Computed values

- Sn<sub>3</sub>Li [I4/mmm], (116) slab: r²SCAN+rVV10 work function Φ 3.99 eV
- LaRhIn2 [Cmcm], (021) surface: r²SCAN+rVV10 work function Φ 3.60 eV
- OsMo<sub>2</sub>B<sub>2</sub> [Pnnm], (110) slab: r²SCAN+rVV10 work function Φ 4.77 eV
- GaSc<sub>3</sub>O [Pm-3m], (110) slab: r²SCAN+rVV10 work function Φ 2.95 eV
- ScAu2 [I4/mmm], (110) surface: r2SCAN work function Φ 4.25 eV
- AlSc<sub>3</sub>O [Pm-3m], (110) slab: r²SCAN+rVV10 work function Φ 2.92 eV
- SnAu<sub>2</sub>Sc<sub>2</sub> [P4/mbm], (210) slab: r2SCAN work function Φ 4.33 eV
- AlPa<sub>3</sub> [I4/mmm], (112) slab: r²SCAN+rVV10 work function Φ 3.69 eV
- CdIr<sub>2</sub>Y<sub>2</sub> [Immm], (101) slab: r2SCAN work function Φ 3.27 eV
- AlB2-type tantalum diboride [P6/mmm], (11-22) slab: r²SCAN+rVV10 work function Φ 4.37 eV [experimental value: TaB2 (P6/mmm): work function 4.09 eV (298 K)]
- L21 AlAu<sub>2</sub>Sc, (211) slab: r2SCAN work function Φ 3.99 eV
- Os<sub>2</sub>LaB<sub>2</sub> [Fddd], (110) slab: r²SCAN+rVV10 work function Φ 4.36 eV
- LaRhSn2 [Cmcm], (001) surface: r²SCAN+rVV10 work function Φ 4.07 eV
- AlB2-type vanadium diboride [P6/mmm], (10-11) slab: r²SCAN+rVV10 work function Φ 4.76 eV [experimental value: VB2 (P6/mmm): work function 4.03 eV (298 K)]
- RuB2-type osmium diboride, (110) slab: r²SCAN+rVV10 work function Φ 5.61 eV
- Zr2Ir2Cd [Immm], (112) surface: r2SCAN work function Φ 3.98 eV